Calculated properties

formula, space group, functional, calculated band gap [eV]
C6H8IN3O2, "P-1, no. 2", HSE06 hybrid DFT, 3.30